Computed values

rev-vdW-DF2 predicts that the Ca-Zn-Al-Sn compound CaZn₂AlSn (F222, #22) (remark: doubtful: it includes the strain energy of another functional's geometry) has an enthalpy of mixing ΔH_mix from the I4/mmm end members CaZn₂Al₂ and CaZn₂Sn₂ of 10.99 meV per atom.